First-principles data

formula  space group  system  lab value  method  remark  result
tetragonal Mn2AlGe  I4mm  uniaxial [110] strain of +2%, laterally clamped  -  r²SCAN  -  mean Fermi velocity 2.021 10⁵ m/s; energy relative to the unstrained cell 4.838 meV/atom; uniaxial stress, positive in tension 5.758 GPa
tetragonal Si3Ge2Sn  I-4m2  -  -  OFR2  doubtful: the gap is so narrow that the bands may be inverted  mean electron effective mass 0.29 m_e
tetragonal CsLiI2  P4/nmm  -3% axial strain in the [001] direction  -  evGW0@r2SCAN  -  computed band gap 6.08 eV
orthorhombic Ga4NSb3  Pmm2  -  -  GGA-PBEsol  -  lowest optical phonon at the zone centre (negative if imaginary) 28.84 cm⁻¹
Mg3Zn2Se5  C2/m  -  -  PBEsol+U  -  mean electron effective mass 0.25 m_e
InAl5P4As2  P3m1  -  -  r2SCAN50  -  volume 21.6 Å³/atom
In2Ga3As5  Imm2  -  Ga0.6In0.4As (alloy, F-43m): band gap 0.9 eV (polycrystal, direct, n-type, extrapolated to 0 K, optical absorption)  HSE12s  -  computed smallest direct gap 0.848 eV
rhombohedral Sn5S2Se2Te  R3m  constrained to the Ge5S2Se2Te lattice  -  GGA-PBEsol  doubtful: it relaxed to a cell whose proportions differ from the given one's by over 8%  density of states within about 0.2 eV of the Fermi level 0.121 states/eV per atom
AlIn3N2PAs  P1  -  -  r2SCANh  -  energy of mixing from In4N2PAs and Al4N2PAs in the I-4 structure -7.423 meV/atom
hexagonal molybdenum dinitride (MoN2)  P63/mmc  pressurized to 7.5 GPa  -  MGGAC  -  computed smallest direct gap 1.308 eV
BaAgSb  P-6m2  -  -  r²SCAN  -  bulk modulus 44 GPa
B3 zinc oxide  -  +1.2% axial strain in the [001] direction  unstrained ZnO (zinc blende, F-43m): band gap 3.27 eV  rSCAN  -  computed smallest direct gap 1.119 eV